DFT-r2SCAN run on AgMg₅Se₆ (C2/m, no. 12) finished: nearest neighbours (Mg–Se) = 2.66 Å, nearest neighbours (Ag–Se) = 2.73 Å
r2SCAN+rVV10 run on BrH₂I₃U₂ (P3m1, no. 156) finished: nearest neighbours (U–H) = 2.35 Å, nearest neighbours (U–Br) = 3.03 Å, nearest neighbours (H–I) = 3.18 Å, nearest neighbours (U–I) = 3.21 Å
DFT-r2SCAN run on NiP₂Sc (P4/nmm, no. 129) finished: nearest neighbours (Ni–P) = 2.24 Å, nearest neighbours (P–P) = 2.55 Å, nearest neighbours (Sc–P) = 2.73 Å
DFT-r2SCAN run on EuThV2O8 (I-4m2) finished: nearest neighbours (V–O) = 1.72 Å, nearest neighbours (Th–O) = 2.38 Å, nearest neighbours (Eu–O) = 2.43 Å
r2SCAN+rVV10 run on Cl₆CuPtRb (P312, no. 149) finished: nearest neighbours (Pt–Cl) = 2.34 Å, nearest neighbours (Cu–Cl) = 2.49 Å, nearest neighbours (Rb–Cl) = 3.23 Å
DFT-r2SCAN run on Ag₄In₃ (I4/mmm, no. 139) finished: nearest neighbours (Ag–In) = 2.86 Å
DFT-r2SCAN run on CeLiOSe (P4/nmm, no. 129) finished: nearest neighbours (Ce–O) = 2.35 Å, nearest neighbours (Li–Se) = 2.55 Å
DFT-r2SCAN run on Br₂H₂O₂SrYb (P3m1, no. 156) finished: nearest neighbours (O–H) = 0.97 Å, nearest neighbours (Yb–O) = 2.41 Å, nearest neighbours (Sr–O) = 2.45 Å, nearest neighbours (H–Br) = 2.82 Å
DFT-r2SCAN run on Y3Mg3IrCu2 (P-62m) finished: nearest neighbours (Mg–Ir) = 2.73 Å, nearest neighbours (Mg–Cu) = 2.81 Å, nearest neighbours (Y–Ir) = 2.93 Å
DFT-r2SCAN run on Na₅Cm₄Si₄O₁₇ (I4̄, no. 82) finished: nearest neighbours (Si–O) = 1.63 Å, nearest neighbours (Cm–O) = 2.32 Å, nearest neighbours (Na–O) = 2.38 Å
r2SCAN+rVV10 run on C₇H₁₁NO₅ (P1̄, no. 2) finished: nearest neighbours (H–O) = 0.98 Å, nearest neighbours (C–H) = 1.08 Å, nearest neighbours (C–O) = 1.24 Å, nearest neighbours (C–N) = 1.34 Å
DFT-r2SCAN run on As₂IrSi₃ (P1, no. 1) finished: nearest neighbours (Si–Si) = 2.33 Å, nearest neighbours (Ir–Si) = 2.34 Å, nearest neighbours (Si–As) = 2.35 Å
DFT-r2SCAN run on CrNb₃Ru₂ (Cmmm, no. 65) finished: nearest neighbours (Nb–Cr) = 2.65 Å, nearest neighbours (Nb–Ru) = 2.69 Å
DFT-r2SCAN run on Hf4S (P2/c) finished: nearest neighbours (Hf–S) = 2.50 Å
r2SCAN+rVV10 run on CaK₂S₄Th (P2/m, no. 10) finished: nearest neighbours (Th–S) = 2.76 Å, nearest neighbours (Ca–S) = 2.86 Å, nearest neighbours (K–S) = 3.15 Å
r2SCAN+rVV10 run on AgCaCl₅Tl₂ (Cmc2₁, no. 36) finished: nearest neighbours (Ag–Cl) = 2.50 Å, nearest neighbours (Ca–Cl) = 2.73 Å, nearest neighbours (Tl–Cl) = 3.08 Å
DFT-r2SCAN run on YRh3P (I4mm) finished: nearest neighbours (Rh–P) = 2.19 Å, nearest neighbours (Y–Rh) = 2.92 Å
DFT-r2SCAN run on CoIrTi₂ (P4/mmm, no. 123) finished: nearest neighbours (Ti–Co) = 2.59 Å, nearest neighbours (Ti–Ir) = 2.69 Å
r2SCAN+rVV10 run on C₁₈H₁₇IO₃ (P2₁, no. 4) finished: nearest neighbours (H–O) = 0.99 Å, nearest neighbours (C–H) = 1.08 Å, nearest neighbours (C–O) = 1.23 Å, nearest neighbours (C–C) = 1.38 Å, nearest neighbours (C–I) = 2.12 Å
DFT-r2SCAN run on Co₅Fe₆WY (Imm2, no. 44) finished: nearest neighbours (Co–Co) = 2.32 Å, nearest neighbours (Fe–Fe) = 2.35 Å, nearest neighbours (W–Co) = 2.39 Å, nearest neighbours (Fe–Co) = 2.40 Å, nearest neighbours (Y–Co) = 2.89 Å
DFT-r2SCAN run on L12 Ir₃Zr finished: nearest neighbours (Zr–Ir) = 2.80 Å
DFT-r2SCAN run on Sc3Ru2Al (P4/mmm) finished: nearest neighbours (Sc–Ru) = 2.72 Å, nearest neighbours (Sc–Al) = 2.95 Å
r2SCAN+rVV10 run on B₂EuH₁₄N₂ (Pbcn, no. 60) finished: nearest neighbours (N–H) = 1.02 Å, nearest neighbours (H–B) = 1.22 Å, nearest neighbours (H–Eu) = 2.47 Å
r2SCAN+U run on FeMg₃₀NiO₃₂ (P4/mmm, no. 123) finished: nearest neighbours (Mg–O) = 2.05 Å, nearest neighbours (Fe–O) = 2.09 Å, nearest neighbours (Ni–O) = 2.11 Å